Formula & Space group & System & Theory & Remark & Result \\
\hline
Mg2Sc6O & Fm-3m & - & GGA-PBEsol & - & electronic density of states near the Fermi level (within about 0.2 eV) 1.074 states/eV per atom \\
C$_{4}$H$_{5}$N$_{3}$O$_{5}$ & #2 & - & SOGGA & doubtful & hole effective mass m$_{h}$* harmonically averaged over directions 3.608 m_e \\
In$_{4}$Al$_{2}$Sb$_{3}$As$_{3}$ & #115 & - & PET-MAD-S 1.6 (machine-learned potential) & - & cell volume per atom 29.7 A^3/atom \\
Rb$_{2}$In$_{2}$As$_{2}$O & #12 & - & MACE-MPA-0 (machine-learned potential) & - & ΔH$_{f}$ -0.76 eV/atom \\
Pt10SnPb & Pmmm & - & r²SCAN & - & ΔH$_{f}$ -0.13 eV/atom \\
Zr$_{2}$ZnN & #63 & - & GGA-PBEsol & - & bulk modulus K 153 GPa \\
YLu2Au3 & P4/mmm & - & rev-vdW-DF2 & doubtful & Im(ñ) at 589 nm 2.374 \\
NbIrAgAl & #131 & - & DFT-LDA & - & electronic density of states near the Fermi level (within about 0.2 eV) 0.604 states/eV per atom \\
2H-tungsten telluride & - & ε = +1.5% along [11$\bar{2}$0], all other strain components zero & HLE17 & - & power reflection coefficient at 589 nm 44.37 %; real part of the complex refractive index at 589 nm 4.364; Im(ñ) at 589 nm 1.614; real part of the complex refractive index at 193 nm 1.454; Im(ñ) at 193 nm 1.728 \\
CoTeBr & #156 & - & vdW-DF2 & - & lowest ω$_{opt}$(Γ) (< 0 if imaginary) 87.36 1/cm \\
K$_{2}$AgAuS$_{2}$ & #59 & - & r²SCAN & - & ΔE relative to the P$\bar{6}$m2 ordered structure (0% unlike pairs) 2.769 meV atom⁻¹ \\
BaTa$_{2}$Sb$_{2}$O$_{11}$ & #8 & - & GGA-PBEsol & - & cell volume per atom 16.4 A^3/atom \\